First-principles data

Formula, Case, Theory, Remark, Result
the reaction cyclo[CH(O)CH2CH2CHCHCH]* + O* → cyclo[CCHCH(O)CH2CH2CH]* + OH* on Ru(0001), -, RPBE//rev-vdW-DF2, -, activation barrier from the separately adsorbed reactants 1.68 eV
step in which surface-bound Al(N(CH3)2)3 and TiI4 react to leave Al(N(CH3)2)3I and TiI3 bound to the aluminum-terminated (110) face of gamma-TiAl, -, RPBE//rev-vdW-DF2, "may include the slab's own magnetism; an adsorbed state has a lower form, perhaps behind a barrier; the program warned about an electronic state; close to its periodic image, so may depend on the cell's size; a lower minimum lies just before the saddle", activation barrier from the separately adsorbed reactants 0.01 eV
reaction of adsorbed HCOOH with adsorbed F to give adsorbed HCOO and adsorbed HF on Mo(110) pre-covered with 7.1 F atoms per nm², supercell area of 1.12 nm², r²SCAN+rVV10//rev-vdW-DF2, "the same calculation in rev-vdW-DF2 missed its lab check on clean surfaces' barriers; the layer rearranges into a higher form than its reference, and a lower one may exist", "activation barrier from the separately adsorbed reactants 0.46 eV; energy of the transition state less that on the clean surface, both relative to the gas 0.28 eV"
the reaction CH3CH2CO* + O* → CH3CHCO* + OH* on Co(0001), -, r²SCAN+rVV10//rev-vdW-DF2, the same calculation in rev-vdW-DF2 missed its lab check, activation barrier from the separately adsorbed reactants 0.99 eV
reaction TiCl* + H* → Ti* + HCl* on Si-terminated C49-TiSi2(021) (axes a < c < b), -, r²SCAN+rVV10//rev-vdW-DF2, the same calculation in rev-vdW-DF2 missed its lab check, activation barrier from the separately adsorbed reactants 2.73 eV
reaction Rh(MeCp)* + O* → Rh(cyclo[C(CH2)CHCHCHCH])* + OH* on Rh(211), -, rev-vdW-DF2, this method missed its lab check, activation barrier from the separately adsorbed reactants 1.36 eV
the reaction Ir(CH2CHCH2)(CO)3* + O* → Ir(CH2CHCH2)(CO)2* + CO2* on Ir(211), -, RPBE//rev-vdW-DF2, "a lower path, on which other bonds change too, may exist; the barrier may be far too high, as the path may not begin at the reactant's lowest pose; only an estimate, as no saddle converged", activation barrier from the separately adsorbed reactants 1.74 eV
Ni(CH2CHCH2)* + H* → Ni* + CH3CHCH2* on the silicon-terminated (111) surface of NiSi2, -, rev-vdW-DF2, "this method missed its lab check; the saddle is only one stage's, and another may be higher; DFT didn't follow the whole path", activation barrier from the separately adsorbed reactants 2.05 eV
the reaction Al(CH3CH(CH2)CH3)2* + RhCl(CO)2* → Al(CH3CH(CH2)CH3)2Cl* + Rh(CO)2* on Al/Rh-terminated RhAl(110), -, rev-vdW-DF2, this method missed its lab check, activation barrier from the separately adsorbed reactants 0.45 eV
surface step CH3CH(CH3)O* + NH3* → CH3CH(CH3)OH* + NH2* on the N/Ti-terminated (100) face of TiN, -, r²SCAN+rVV10//rev-vdW-DF2, the same calculation in rev-vdW-DF2 missed its lab check; the saddle has no imaginary mode on a rigid slab; the top lies below the separated reactants or products, activation barrier from the separately adsorbed reactants 0.79 eV
*CH3N(C)CH2C + *O → *CH3N(C)CHC + *OH on Ni(111), -, optB88-vdW//rev-vdW-DF2, the same calculation in rev-vdW-DF2 missed its lab check, activation barrier from the separately adsorbed reactants 1.12 eV
surface reaction RuCl2* + H* → RuCl* + HCl* on the Al-terminated RuAl(100) surface, -, rev-vdW-DF2, "this method missed its lab check; only an estimate, as no saddle converged", activation barrier from the separately adsorbed reactants 1.53 eV
reaction H2* + F* → HF* + H* on Mo/Si-terminated tetragonal MoSi2(110), -, optB88-vdW//rev-vdW-DF2, the same calculation in rev-vdW-DF2 missed its lab check, activation barrier from the separately adsorbed reactants 1.15 eV
the reaction WOCl4* + Si* → WOCl3* + SiCl* on W(110), -, RPBE//rev-vdW-DF2, "the barrier may be far too high, as the path may not begin at the reactant's lowest pose", activation barrier from the separately adsorbed reactants 0.67 eV
the reaction CuCl* + BH2* → Cu* + BH2Cl* on Cu(111), -, r²SCAN+rVV10//rev-vdW-DF2, "the same calculation in rev-vdW-DF2 missed its lab check; the saddle is only one stage's, and another may be higher; DFT didn't follow the whole path", activation barrier from the separately adsorbed reactants 0.18 eV
reaction Al(CH3CH(CH2)CH3)3Cl* + Ni(tmeda)Cl* → Ni(CH3CH(CH2)CH3)(tmeda)Cl* + Al(CH3CH(CH2)CH3)2Cl* on Al/Ni-terminated NiAl(110), tmeda: tetramethylethylenediamine, optB88-vdW//rev-vdW-DF2, "the same calculation in rev-vdW-DF2 missed its lab check; only an estimate, as no saddle converged; further bonds break past the saddle", activation barrier from the separately adsorbed reactants 2.16 eV